DFT results

SnZrI4Cl2 [#2]
functional: PET-OMAD-S (machine-learned potential)
cell volume per atom: 35.6 Å³/atom

Al2AsSb [P3m1]
functional: MACE-MPA-0 (machine-learned potential)
shear modulus (VRH average): 28.74 GPa
Young's modulus (Voigt–Reuss–Hill average): 74.53 GPa
elastic constant C11: 97.31 GPa
elastic constant C12: 41.94 GPa
elastic constant C13: 38.01 GPa
elastic constant C33: 121.1 GPa

Hf3Ge3N8 [#166], ε_biax = -1.5% in the (11-20) plane
functional: DFT-PBEsol
cell volume per atom: 11.4 Å³/atom

Ba2CN2Cl2 [C2/m]
functional: PET-OMAD-S (machine-learned potential)
bulk modulus K: 38 GPa

lead sulfide PbS2 [#58]
functional: hybrid DFT (HSE06)
theoretical direct band gap: 1.609 eV

ZrPd3B [Pm-3m]
functional: MACE-MPA-0 (machine-learned potential)
polycrystalline longitudinal sound velocity: 4.670 km s⁻¹
transverse sound velocity vt of the polycrystalline aggregate: 1.402 km s⁻¹
Debye temperature from elastic constants: 190.9 K

Cu5AuIn2 intermetallic [#139], constrained to the Pd5AuIn2 lattice
functional: r2SCAN+SOC
theoretical band gap Eg: 0.00 eV

ordered Hg0.2Zn0.8Te [#119], 2 GPa
functional: DFT (r2SCAN)
cell volume per atom: 28.7 Å³/atom

MgZn3O2S2 [#25]
functional: GW (G₀W₀@r2SCAN)
theoretical band gap Eg: 2.62 eV

Pd5Al3 intermetallic [#65]
functional: DFT-PBEsol
Debye temperature from elastic constants: 339.7 K

ZrNiCu4 [F-43m]
functional: PBEsol+DMFT
maximum PM-phase persistent d-shell moment: 0.047 μ_B
maximum short-time (τ = 0) d-shell moment: 0.997 μ_B
mass enhancement factor: 1.108

RbGaGeBr6 [P312]
functional: hybrid DFT (HSE06)
theoretical band gap Eg: 2.89 eV